Calculated properties

Task: estimate the r²SCAN result for Ti3B4 [Immm, No. 71].
Answer: total magnetic moment per atom 0.00 μB/atom

Task: estimate the r2SCAN+rVV10 result for the (010) surface of K3InAs2 [Ibam, No. 72].
Answer: surface energy 0.27 J/m²

Task: estimate the r²SCAN result for Zr2PdAl2 [P4/mbm].
Answer: formation energy from the elements -0.67 eV per atom

Task: estimate the r²SCAN result for Ge at an interstitial site (Ge_{i}) in fluorite-type CoSi2 (remark: with one Co atom pushed out of its site, with the framework broken).
Answer: binding energy of a single interstitial Ge atom -2.09 eV